r²SCAN gives trigonal PdMg6Li2 (#164) a C_abs/V of a small sphere in water (400–700 nm) of 14 μm²/μm³ and a C_abs/V of a small sphere in water (700–1350 nm) of 4.5 μm²/μm³. r²SCAN gives Sc5PtGa4 (P4/mmm) a C_abs/V of a small sphere in water (400–700 nm) of 15 μm²/μm³ and a C_abs/V of a small sphere in water (700–1350 nm) of 3.9 μm²/μm³. r²SCAN predicts that VNiB (Cmcm) has a C_abs/V of a small sphere in water (400–700 nm) of 11 μm²/μm³ and a C_abs/V of a small sphere in water (700–1350 nm) of 3.5 μm²/μm³. r²SCAN predicts that NbRhGa (P-6m2) has a C_abs/V of a small sphere in water (400–700 nm) of 11 μm²/μm³ and a C_abs/V of a small sphere in water (700–1350 nm) of 3.5 μm²/μm³.